DFT results

## (100) Ir2Co surface (space group C2/m), 9.3 Å film
DFT-r2SCAN results
electron work function: 4.98 eV

## SrMo6S8 (space group R-3), substitutional selenium on the sulfur site (SeS) (3-fold site), 1 in 16
DFT-r2SCAN results
mean density of states in a window of roughly ±0.4 eV centred on E_F: 0.480 states/eV per atom

## Pt4NiAg (space group P4/mmm)
DFT-r2SCAN results
heat of formation: -0.07 eV atom⁻¹

## La2Ni3Ga2 (space group P2_1/m), substitutional tin on the gallium site (SnGa), 1 in 8
DFT (LDA) results
remark: doubtful: it includes the strain energy of another functional's geometry
ΔE_sub: 0.34 eV

## Sc2Zn2Sn, (100) slab, about 10 Å thick (on the ordered crystal's own axes)
DFT-r2SCAN results
electron work function: 3.55 eV

## (11-20) LaFe2Si surface (space group R-3m), 6.1 Å film
r2SCAN+rVV10 results
net magnetization: 1.16 Bohr magnetons per atom

## ordered TiPtGe0.6Si0.4 (space group Imm2), neutral antisite platinum on the silicon sublattice (PtSi), 30-atom cell, from the pure elements
DFT-PBEsol results
remark: doubtful
E_f: 2.71 eV

## ordered Ba1.5Sr1.5Sn0.5Ge1.5Pb (space group C2)
DFT-r2SCAN results
heat of formation: -0.72 eV atom⁻¹